Computed values

Pca2_1 Hf₀.₅Zr₀.₅O₂ (100) slab in vacuum (6 cation layers), polar axis c, Hf and Zr in alternate planes, 1×2 cell, bare, doped with 2 N for O and 1 O vacancy per 51 Å² cell, dopants in the outermost cation layer at the face with the lower vacuum level before doping | r2SCAN+rVV10 (remark: not checked against measurements; the doped film is only metastable) | energy of solution of nitrogen from NH₃, releasing H₂O: 2.976 eV per N | Δ(ΔE_vac) on doping (higher minus lower vacuum-level face of the undoped film): -0.13 eV